First-principles data

GaP (gallium phosphide), O dopant on a P site (OP) by DFT-HSE06 (remark: this method missed its lab check on levels) => PL FWHM (300 K, hole capture, initial charge 0) 0.33 eV
ZnInGaO4 (R3m), Rh on Zn's site by DD-RSH-CAM => spectral width of the emission at T = 300 K (e⁻ capture, initial q = +2) 0.78 eV
YAl3N4 (yttrium aluminum nitride) (Cm, No. 8), Ti dopant on an Al site (TiAl), ordered compound, not a random alloy, Wyckoff site 2a, 4 × N at d_avg = 1.95 Å by DFT-HSE06 (remark: this method missed its lab check on levels) => PL FWHM (300 K, hole capture, initial charge 0) 0.64 eV
AlSb (F-43m), Ru on Al's site by DD-RSH-CAM (remark: a charge may not be stable) => PL FWHM (300 K, hole capture, initial charge -1) 0.24 eV